| crystal | case | theory | remark | result |
|---|---|---|---|---|
| adsorbed atomic H on Si-terminated tetragonal-phase MoSi2(112) precovered with 14.5 × 10¹⁴ Si atoms/cm² | in-plane cell area 1.24 nm² | rev-vdW-DF2 | this method missed its lab check on clean surfaces; the layer is metastable | energy of formation from H2(g) -0.67 eV; E_ads − E_ads(clean surface), positive if weaker -0.15 eV |
| SiHOH adsorbed on Ru/Si-terminated CsCl-type RuSi(110) | - | optB88-vdW//rev-vdW-DF2 | the same calculation in rev-vdW-DF2 missed its lab check | formation energy taking H2O(g), SiH4(g) and H2(g) as reference states -1.56 eV |
| adsorbed MoCl2 on Mo(110) with preadsorbed Cl at 7.1 atoms/nm² | in-plane cell area 1.12 nm² | RPBE//rev-vdW-DF2 | the same calculation in rev-vdW-DF2 missed its lab check on clean surfaces; the layer rearranges into a higher form than its reference, and a lower one may exist | formation energy E_f with respect to solid molybdenum and gaseous HCl and H2 0.22 eV; E_ads − E_ads(clean surface), positive if weaker 2.41 eV |
| one N atom replacing one O atom in a-InGaZnO4 | host O site (original neighbors: Ga 1.89 Å, Zn 1.95 Å, In 2.12 Å), Fermi level: CBM, references: 1/2 N2, 1/2 O2 | HISS | a learned potential made the glass; not checked against measurements, and a related check on crystals missed; one site in one model | E_f (q = -1) 3.62 eV |
| Al(EtCp)I adsorbed on Al/Co-terminated CoAl(110) | - | optB88-vdW//rev-vdW-DF2 | the same calculation in rev-vdW-DF2 missed its lab check | reaction energy to form it from solid aluminum and gaseous CH4, HI and H2 2.93 eV |
| RuCl(CO)2 adsorbed on Ru(0001) | - | RPBE//rev-vdW-DF2 | the same calculation in rev-vdW-DF2 missed its lab check | ΔE_form, energy zero set by solid Ru and CH4, H2O, HCl and H2 gases 2.77 eV |
| CH2C(CH)OH adsorbed on Ir(111) | - | r2SCAN+rVV10//rev-vdW-DF2 | the same calculation in rev-vdW-DF2 missed its lab check | formation energy taking CH4(g), H2O(g) and H2(g) as reference states 2.63 eV |
| nitrogen-on-oxygen substitutional defect in amorphous indium-gallium-zinc oxide (In:Ga:Zn molar ratio of 1:1:2) | O site, originally CN = 3 with r(O–Ga) = 1.80, 1.88 Å and r(O–Zn) = 1.96 Å, E_C − E_F = 0, w.r.t. ½N2 and ½O2 | r2SCAN | a learned potential made the glass; not checked against measurements, and a related check on crystals missed; one site in one model | E_f (q = +1) 5.48 eV; E_f (q = -1) 3.64 eV |